Crystal  Case  Functional  Remark  Transition-state energy relative to that on the clean surface, both referenced to the gas phase [eV]
reaction Ru(acac)2(CO)2* → Ru(CH3C(O)CHC(CH2)O)(acac)(CO)2* + H* on Ru(0001) precovered with 15.7 Si per nm²  1.59 nm² cell, acac: acetylacetonate  rev-vdW-DF2  this method missed its lab check on clean surfaces' barriers; the search may have missed a lower arrangement of the layer; the barrier may be too low, as DFT didn't follow the whole path; it binds differently on the clean surface; the clean surface's cell may differ in width  2.59
the reaction NH3* → NH2* + H* on Mo(110) precovered with 1.7 PhEt per nm²  1.75 nm² cell, PhEt: ethylbenzene  rev-vdW-DF2  this method missed its lab check on clean surfaces' barriers; the search may have missed a lower arrangement of the layer; the clean surface's cell may differ in width  0.19